Al2MgBa2As4 (C2/m) / r2SCAN+rVV10 / stiffness matrix element C44 26.0 GPa / stiffness matrix element C55 31.7 GPa / stiffness matrix element C66 26.2 GPa / stiffness matrix element C15 -2.3 GPa / stiffness matrix element C25 2.5 GPa / stiffness matrix element C35 4.9 GPa
AlCuNiHf (P-3m1) / r2SCAN / electron occupation of the 5d subshell per hafnium atom 3.2 / band center ε_5d − EF of occupied Hf states -2.61 eV / electron occupation of the 3d subshell per nickel atom 8.8 / band center ε_3d − EF of occupied Ni states -2.33 eV / electron occupation of the 3d subshell per copper atom 9.6 / band center ε_3d − EF of occupied Cu states -3.81 eV